When CuS₂O₅ in C2/c is calculated with r2SCAN+rVV10, the m*_DOS (electrons) is 11 m_e, the effective conduction band density of states (300 K) is 9e+20 cm⁻³, the energy separation to the next conduction band of the same spin is 0.00 eV, the effective mass of a hole (m*h) is 2.7 m_e, the hole DOS effective mass is 5.6 m_e and the effective valence band density of states (300 K) is 3.3e+20 cm⁻³.
We ran r2SCAN on silver hafnium fluoride (AgHfF₅) in Immm and found that its m*_DOS (electrons) is 0.65 m_e, its effective conduction band density of states (300 K) is 1.3e+19 cm⁻³, its energy separation to the next conduction band is 1.10 eV, its effective mass of a hole (m*h) is 3.2 m_e, its hole DOS effective mass is 8.1 m_e and its effective valence band density of states (300 K) is 5.8e+20 cm⁻³.
We ran r2SCAN on rubidium actinium fluoride (RbAcF₄) in P4/mmm and found that its m*_DOS (electrons) is 0.52 m_e, its effective conduction band density of states (300 K) is 9.5e+18 cm⁻³, its energy separation to the next conduction band is 1.12 eV, its effective mass of a hole (m*h) is 4.6 m_e, its hole DOS effective mass is 5.8 m_e and its effective valence band density of states (300 K) is 3.5e+20 cm⁻³.
We ran r2SCAN+U on KCo(CO₃)(PO₄) in P1̄ and found that its m*_DOS (electrons) is 2.6 m_e, its effective conduction band density of states (300 K) is 1.1e+20 cm⁻³, its energy separation to the next conduction band of the same spin is 0.16 eV, its energy separation to the opposite-spin conduction band minimum is 0.45 eV, its effective mass of a hole (m*h) is 4.6 m_e and its hole DOS effective mass is 4.5 m_e.
We ran r2SCAN on Li2AgRuCl8 in P2/m and found that its m*_DOS (electrons) is 4.3 m_e, its effective conduction band density of states (300 K) is 2.3e+20 cm⁻³, its energy separation to the next conduction band of the same spin is 0.02 eV, its effective mass of a hole (m*h) is 1.1 m_e, its hole DOS effective mass is 3.2 m_e and its effective valence band density of states (300 K) is 1.4e+20 cm⁻³.
We ran r2SCAN+U on bismuth zinc cobalt oxide (BiZnCoO₅) in P2₁/c and found that its m*_DOS (electrons) is 0.46 m_e, its effective conduction band density of states (300 K) is 7.8e+18 cm⁻³, its energy separation to the next conduction band of the same spin is 0.74 eV, its effective mass of a hole (m*h) is 9.4 m_e, its hole DOS effective mass is 13 m_e and its effective valence band density of states (300 K) is 1.1e+21 cm⁻³.
We ran r2SCAN+rVV10 on Bi₂TeS₂ in R3̄m and found that its m*_DOS (electrons) is 0.83 m_e, its effective conduction band density of states (300 K) is 1.9e+19 cm⁻³, its energy separation to the next conduction band is 0.57 eV, its effective mass of a hole (m*h) is 1.1 m_e, its hole DOS effective mass is 3.1 m_e and its effective valence band density of states (300 K) is 1.4e+20 cm⁻³.
When lithium iron zirconium oxide (Li₄FeZrO₆) in C2 is calculated with r2SCAN+U, the m*_DOS (electrons) is 4.9 m_e, the effective conduction band density of states (300 K) is 2.7e+20 cm⁻³, the energy separation to the next conduction band of the same spin is 1.46 eV, the effective mass of a hole (m*h) is 2.5 m_e, the hole DOS effective mass is 3.9 m_e and the effective valence band density of states (300 K) is 1.9e+20 cm⁻³.
When Ba(BF₄)₂ in R3̄m is calculated with r2SCAN, the m*_DOS (electrons) is 0.60 m_e, the effective conduction band density of states (300 K) is 1.2e+19 cm⁻³, the energy separation to the next conduction band is 0.58 eV, the effective mass of a hole (m*h) is 7.5 m_e, the hole DOS effective mass is 20 m_e and the effective valence band density of states (300 K) is 2.3e+21 cm⁻³.
When scandium indium tungsten oxide (ScInW₂O₈) in P3̄m1 is calculated with r2SCAN+U, the m*_DOS (electrons) is 2.9 m_e, the effective conduction band density of states (300 K) is 1.2e+20 cm⁻³, the energy separation to the next conduction band is 0.00 eV, the effective mass of a hole (m*h) is 5.1 m_e, the hole DOS effective mass is 12 m_e and the effective valence band density of states (300 K) is 1.1e+21 cm⁻³.
We ran r2SCAN on lutetium yttrium oxide (Lu₅Y₁₁O₂₄) in P1 and found that its m*_DOS (electrons) is 0.52 m_e, its effective conduction band density of states (300 K) is 9.4e+18 cm⁻³, its energy separation to the next conduction band is 0.53 eV, its effective mass of a hole (m*h) is 5.1 m_e, its hole DOS effective mass is 7.1 m_e and its effective valence band density of states (300 K) is 4.7e+20 cm⁻³.
When KCu7CdO2(SeO3)2Cl9 in C2/m is calculated with r2SCAN, the m*_DOS (electrons) is 4.2 m_e, the effective conduction band density of states (300 K) is 2.2e+20 cm⁻³, the energy separation to the next conduction band of the same spin is 0.01 eV, the effective mass of a hole (m*h) is 5.2 m_e, the hole DOS effective mass is 7.4 m_e and the effective valence band density of states (300 K) is 5.1e+20 cm⁻³.
When TlMoH2Br8 in P-1 is calculated with r2SCAN+U+rVV10, the m*_DOS (electrons) is 3.4 m_e, the effective conduction band density of states (300 K) is 1.6e+20 cm⁻³, the energy separation to the next conduction band of the same spin is 0.03 eV, the energy separation to the opposite-spin conduction band minimum is 1.65 eV, the effective mass of a hole (m*h) is 0.85 m_e and the hole DOS effective mass is 1.9 m_e.
When C12H9ClMnN8 in P-1 is calculated with r2SCAN+rVV10, the m*_DOS (electrons) is 7.2 m_e, the effective conduction band density of states (300 K) is 4.8e+20 cm⁻³, the energy separation to the next conduction band of the same spin is 0.05 eV, the hole DOS effective mass is 14 m_e, the effective valence band density of states (300 K) is 1.3e+21 cm⁻³ and the splitting between the top valence band and the next same-spin band is 0.23 eV.
We ran r2SCAN on SrLaON in Pmma and found that its m*_DOS (electrons) is 0.43 m_e, its effective conduction band density of states (300 K) is 7.1e+18 cm⁻³, its energy separation to the next conduction band is 0.59 eV, its effective mass of a hole (m*h) is 0.70 m_e, its hole DOS effective mass is 3.3 m_e and its effective valence band density of states (300 K) is 1.5e+20 cm⁻³.
We ran r2SCAN+rVV10 on LaInSn2Br8 in P2/m and found that its m*_DOS (electrons) is 2.3 m_e, its effective conduction band density of states (300 K) is 8.5e+19 cm⁻³, its energy separation to the next conduction band is 0.32 eV, its effective mass of a hole (m*h) is 0.84 m_e, its hole DOS effective mass is 1.4 m_e and its effective valence band density of states (300 K) is 3.9e+19 cm⁻³.
We ran r2SCAN on sodium europium tantalum phosphide (Na₅EuTaP₄) in Cc and found that its m*_DOS (electrons) is 0.57 m_e, its effective conduction band density of states (300 K) is 1.1e+19 cm⁻³, its energy separation to the next conduction band of the same spin is 0.62 eV, its energy separation to the opposite-spin conduction band minimum is 0.26 eV, its hole DOS effective mass is 18 m_e and its effective valence band density of states (300 K) is 1.9e+21 cm⁻³.
We ran r2SCAN on lutetium silver selenide (LuAgSe₂) in P3̄m1 and found that its m*_DOS (electrons) is 3.0 m_e, its effective conduction band density of states (300 K) is 1.3e+20 cm⁻³, its energy separation to the next conduction band is 1.37 eV, its effective mass of a hole (m*h) is 0.42 m_e, its hole DOS effective mass is 0.79 m_e and its effective valence band density of states (300 K) is 1.8e+19 cm⁻³.
When bismuth zinc chromium oxide (BiZnCrO₅) in P2₁/c is calculated with r2SCAN+U, the m*_DOS (electrons) is 4.9 m_e, the effective conduction band density of states (300 K) is 2.7e+20 cm⁻³, the energy separation to the next conduction band of the same spin is 0.00 eV, the energy separation to the opposite-spin conduction band minimum is 0.88 eV, the effective mass of a hole (m*h) is 5.5 m_e and the hole DOS effective mass is 6.0 m_e.
We ran r2SCAN on Cs3Li2PbF9 in P-3m1 and found that its m*_DOS (electrons) is 1.5 m_e, its effective conduction band density of states (300 K) is 4.6e+19 cm⁻³, its energy separation to the next conduction band is 4.59 eV, its effective mass of a hole (m*h) is 5.5 m_e, its hole DOS effective mass is 11 m_e and its effective valence band density of states (300 K) is 8.9e+20 cm⁻³.
We ran r2SCAN on Cs₂Ag(CO₃)₂ in C2/m and found that its m*_DOS (electrons) is 6.8 m_e, its effective conduction band density of states (300 K) is 4.4e+20 cm⁻³, its energy separation to the next conduction band of the same spin is 3.69 eV, its effective mass of a hole (m*h) is 0.46 m_e, its hole DOS effective mass is 6.0 m_e and its effective valence band density of states (300 K) is 3.7e+20 cm⁻³.
We ran r2SCAN+rVV10 on C₂H₅CuO₄P in P2₁/c and found that its m*_DOS (electrons) is 17 m_e, its effective conduction band density of states (300 K) is 1.8e+21 cm⁻³, its energy separation to the next conduction band of the same spin is 0.04 eV, its effective mass of a hole (m*h) is 15 m_e, its hole mass mh along the layers is 11 m_e and its hole DOS effective mass is 14 m_e.
We ran r2SCAN on SrTaO₂N in Cc and found that its m*_DOS (electrons) is 0.58 m_e, its effective conduction band density of states (300 K) is 1.1e+19 cm⁻³, its energy separation to the next conduction band is 0.07 eV, its effective mass of a hole (m*h) is 0.88 m_e, its hole DOS effective mass is 2.7 m_e and its effective valence band density of states (300 K) is 1.1e+20 cm⁻³.
We ran r2SCAN+rVV10 on CdGa4Sb4Se in R3m and found that its m*_DOS (electrons) is 0.042 m_e, its effective conduction band density of states (300 K) is 2.2e+17 cm⁻³, its energy separation to the next conduction band is 0.20 eV, its effective mass of a hole (m*h) is 0.40 m_e, its hole DOS effective mass is 0.90 m_e and its effective valence band density of states (300 K) is 2.2e+19 cm⁻³.
We ran r2SCAN+rVV10 on lithium gallium iodide (LiGaI₃) in P2₁/m and found that its m*_DOS (electrons) is 2.0 m_e, its effective conduction band density of states (300 K) is 7e+19 cm⁻³, its energy separation to the next conduction band is 0.23 eV, its effective mass of a hole (m*h) is 2.7 m_e, its hole DOS effective mass is 5.8 m_e and its effective valence band density of states (300 K) is 3.5e+20 cm⁻³.
We ran r2SCAN on FeAsP in P2/m and found that its m*_DOS (electrons) is 2.3 m_e, its effective conduction band density of states (300 K) is 8.9e+19 cm⁻³, its energy separation to the next conduction band is 0.36 eV, its effective mass of a hole (m*h) is 1.3 m_e, its hole DOS effective mass is 1.5 m_e and its effective valence band density of states (300 K) is 4.7e+19 cm⁻³.
When lithium thallium oxide (LiTlO) in R3̄m is calculated with r2SCAN+rVV10, the m*_DOS (electrons) is 3.4 m_e, the effective conduction band density of states (300 K) is 1.6e+20 cm⁻³, the energy separation to the next conduction band is 0.16 eV, the effective mass of a hole (m*h) is 1.1 m_e, the hole DOS effective mass is 5.0 m_e and the effective valence band density of states (300 K) is 2.8e+20 cm⁻³.
We ran r2SCAN+rVV10 on Na₂MgPo₂ in Ibam and found that its m*_DOS (electrons) is 0.14 m_e, its effective conduction band density of states (300 K) is 1.3e+18 cm⁻³, its energy separation to the next conduction band is 0.77 eV, its effective mass of a hole (m*h) is 0.86 m_e, its hole DOS effective mass is 2.5 m_e and its effective valence band density of states (300 K) is 1e+20 cm⁻³.
When Rb2HoYS4 in P2/m is calculated with r2SCAN+rVV10, the m*_DOS (electrons) is 1.2 m_e, the effective conduction band density of states (300 K) is 3.2e+19 cm⁻³, the energy separation to the next conduction band is 0.01 eV, the effective mass of a hole (m*h) is 0.88 m_e, the hole DOS effective mass is 1.8 m_e and the effective valence band density of states (300 K) is 6e+19 cm⁻³.
When cesium silver palladium oxide (Cs₂AgPdO₄) in Amm2 is calculated with r2SCAN, the m*_DOS (electrons) is 9.1 m_e, the effective conduction band density of states (300 K) is 6.9e+20 cm⁻³, the energy separation to the next conduction band of the same spin is 0.01 eV, the energy separation to the opposite-spin conduction band minimum is 0.70 eV, the effective mass of a hole (m*h) is 4.3 m_e and the hole DOS effective mass is 3.5 m_e.
We ran r2SCAN on rubidium cobalt hydride (Rb₂CoH₅) in P4/mmm and found that its m*_DOS (electrons) is 4.5 m_e, its effective conduction band density of states (300 K) is 2.4e+20 cm⁻³, its energy separation to the next conduction band is 1.62 eV, its effective mass of a hole (m*h) is 23 m_e, its hole DOS effective mass is 24 m_e and its effective valence band density of states (300 K) is 3e+21 cm⁻³.
When potassium palladium oxide (K₂PdO₃) in P6₃/mcm is calculated with r2SCAN, the m*_DOS (electrons) is 17 m_e, the effective conduction band density of states (300 K) is 1.8e+21 cm⁻³, the energy separation to the next conduction band is 0.00 eV, the effective mass of a hole (m*h) is 3.4 m_e, the hole DOS effective mass is 8.2 m_e and the effective valence band density of states (300 K) is 5.9e+20 cm⁻³.